Simulation summary

Q: What does r2SCAN+rVV10 give for Bi14Te13S8 (R-3)?
A: The electron affinity of the monolayer is 4.56 eV, the layer thickness between outermost atomic planes is 7.26 angstrom, the strain ε of the layer when freed from the bulk is -0.3 %, the center-to-center distance between adjacent layers in the bulk is 10.23 angstrom and the distance of closest approach between atoms of different layers is 3.87 angstrom.

Task: estimate the r2SCAN+rVV10 with HSE06 band edges result for Br on S's site in P2S7 (P21/c) (site 4e at 0.45 0.1 0.62, in the growth that favours it most).
Answer: energy of defect formation with the Fermi level at the gap centre 1.60 eV

Q: What does HSE give for a complex of Cl at the O position and Zr at the Ga position in β-gallia?
A: The E_b (positive if bound) for Cl(O)^{+} + Zr(Ga)^{+} ⇌ (Cl(O)–Zr(Ga))^{2+} is -0.80 eV.

Task: estimate the r²SCAN result for the (111) surface of MnCuSb (F-43m) (ending in Mn over Cu).
Answer: vacuum work function 3.82 eV

Q: What does HSE give for the (0 1 0) face of C14H16CdN2O6S (C2/c) (terminated by 2 H (out of H2S), with 2 C (out of C6H4O4), 2 H, half a layer of C, 2 H, C4H4O4 (out of C6H4O4), S (out of H2S) and C2N2 beneath, from the bulk band edges)?
A: The conduction band minimum below the vacuum level is 1.83 eV.

Q: What does HSE give for a vacant O site in calcium zinc oxide (Ca2ZnO3) (Cmc2_1) (site 4a at 0 0.37 0.05) (remark: further charges may be stable)?
A: The trap level E_t − E_v (+/2+) is 2.45 eV, the trap depth E_c − E_t (+/2+) is 1.62 eV, the trap level E_t − E_v (0/+) is 2.55 eV and the trap depth E_c − E_t (0/+) is 1.52 eV.

Task: estimate the r²SCAN result for the (1 1 0) face of half-Heusler ZrCoBi (ZrCoBi-terminated, with ZrCoBi beneath).
Answer: occupied surface-state energy relative to the VBM 0.14 eV, lowest empty surface level below the bottom of the conduction band 0.62 eV and average surface stress (f_xx + f_yy)/2 (positive in tension) 1.4 N/m

Q: What does r2SCAN+rVV10 give for a random solid solution of AgInSe1.5S0.5 (I-42d)?
A: The mixing energy per atom (ΔE_mix) is 1.6 meV atom⁻¹, the regular-solution coefficient of the mixing energy is 0.017 eV per shared site, the mass density is 5.56 g cm⁻³ and the departure of the cell volume from Vegard's law (positive if larger) is -0.2 %.

Q: What does r²SCAN give for the (1 0 0) face of lanthanum titanium fluoride (LaTiF7) (P2_1/c) (F-terminated, with TiF4 beneath)?
A: The average surface stress (f_xx + f_yy)/2 (positive in tension) is 0.8 N/m.

Task: estimate the r2SCAN with HSE06 band edges result for Ni at the Ti position in rutile (titania) (remark: further charges may be stable).
Answer: trap level E_t − E_v (−/0) 0.98 eV, trap depth E_c − E_t (−/0) 2.41 eV, trap level E_t − E_v (2−/−) 1.20 eV and trap depth E_c − E_t (2−/−) 2.19 eV

Q: What does r²SCAN give for the (0 0 1) face of GdPS (Pnma) (S-terminated, with S and Gd beneath)?
A: The sphere-integrated magnetisation of the outermost gadolinium atoms is 6.98 μB.

Task: estimate the r2SCAN with HSE06 band edges result for a vacant O site in zinc tin oxide (ZnSn2O5) (Cmcm) (site 8f at 0 0.05 0.11, in the growth that favours it most).
Answer: E_f(q = +2, E_F = E_VBM) -3.23 eV and E_f(q = 0, E_F = E_VBM) 0.89 eV